Calculations on the initial uptake of bis(ethylcyclopentadienyl)ruthenium after the inhibitor butylamine (100 Pa; a full layer wherever it stays) on bare Ru(0001) versus methylated amorphous SiO2 (a model of SiOCH), with 2.8 Si-CH3 and 1.4 OH per nm² (precursor at 10 Pa) with transition-state theory on optB88-vdW//r2SCAN+rVV10 (no better than guessing on published processes) (remark: r2SCAN+rVV10 missed its lab check on sticking probabilities; first steps on ideal surfaces, not a film's selectivity; one patch of a glass that a learned potential made; the slab may have a lower form; this approach missed its lab check on selectivity; uptake on Ru(0001) is rough; uptake on SiOCH may be too high) yield a log10 of the uptake selectivity for Ru(0001) over SiOCH (ratio of rates) at 250 °C of 8.8 and a log10 of the uptake selectivity for Ru(0001) over SiOCH (ratio of rates) at 350 °C of 6.6.
Calculations on Ir_3 on clean W-terminated WC(0001) (lowest heaped or upright form) with r2SCAN+rVV10 yield a shortest Ir-Ir distance in the cluster of 2.35 Å, a shortest bond length to surface W of 2.48 Å, a Σq_Bader over the cluster atoms of -1.78 e, a m_s of the cluster (Hirshfeld, net) of 0.0 μ_B and an adhesion energy from a single-point free-cluster reference at the supported geometry (positive if bound) of 11.72 eV.
Calculations on one Ne atom on free-standing monolayer h-BN with a six-atom hole (one ring) whose 6 rim atoms each carry one H (at the transition state for passing through) with r2SCAN+rVV10 yield a highest harmonic normal-mode frequency of the guest with all host atoms fixed of 236 1/cm and a 2nd highest harmonic vibrational frequency of the guest (sheet fixed) of 226 1/cm.
Calculations on the reactant complex of the gas-phase protolysis MoO2Cl2 + (CH3)2NNH2 → MoO2(CH3N(CH3)NH)Cl + HCl (singlet) with r2SCAN-D4//ωB97X-D3(BJ) (remark: not checked against measurements) yield a ΔH(298 K) relative to separated reactants of -87.8 kJ/mol.
With LAK on r2SCAN geometries, we obtain for an O atom (bonded to 3 In and 1 Zn; 3.56 Å from the defect) at interstitial H (charge -1; as a hydroxyl; nearest metals Ga at 2.6 Å, Zn at 2.6 Å, Zn at 2.7 Å, In at 3.0 Å and Ga at 3.2 Å) in am-InGaZnO₄ (remark: such values missed their lab check; a learned potential made the glass; it may ionize in a larger cell; metals trap two of the electrons, and in HSE06 such forms are almost never as stable as charge +1; includes a lasting rearrangement of the glass) a ¹⁷O quadrupole coupling constant (C_Q) of -1.89 MHz.
With B3LYP-D4/C-PCM with 12 explicit outer waters, we obtain for [Rh(OH)₂(H₂O)₄]+ in aqueous media (octahedral, singlet) an average Rh–O distance to the hydroxo ligands of 2.011 Å, an average Rh–O distance to the coordinated water molecules of 2.087 Å, an average hydrogen-bond number ⟨N_HB⟩ (donor: solute, acceptor: outer waters) of 9.7 and an average number of HBs accepted from the outer solvating waters of 5.7.
Calculations on an O atom (bonded to 2 In and 1 Ga; 3.07 Å from the defect) at interstitial H (charge +1; as a hydroxyl; nearest metals In at 2.4 Å, Ga at 2.5 Å, Ga at 2.6 Å, Ga at 2.8 Å and Ga at 3.0 Å) in amorphous phase of In-Ga-Zn-O with 1:4:1 cation stoichiometry with DFT (r2SCAN) (remark: not checked against measurements; a learned potential made the glass; without the cell's charged background, about 0.2 eV higher per unit of positive charge; with the core hole its sign may differ) yield an initial-state O 1s core-level binding energy shift relative to the O average in the defect-free film of -0.41 eV and an initial-state O 1s core-level shift (CLS) from the same atom's binding energy in the pristine structure of 0.12 eV.
With HISS, we obtain for an O vacancy with added 2 F near the interface of amorphous HfO2 on amorphous InGa3Zn2O8 (1.0 Å into the amorphous HfO2 from interface 1) (remark: one site in one model; not checked against measurements) an E_b relative to 2 free F atoms (positive if bound), at fixed charge q = +1 of 9.47 eV and an E_b relative to 2 free F atoms (positive if bound), at fixed charge q = 0 of 13.60 eV.